Calculated properties

r2SCAN predicts that lacroixite (NaAl(PO₄)F) has a hole mass (at 12° from the normal to the bc plane) of 2.2 m_e, a hole mass (along b) of 3.7 m_e and a hole mass (at 12° from c) of 9.8 m_e.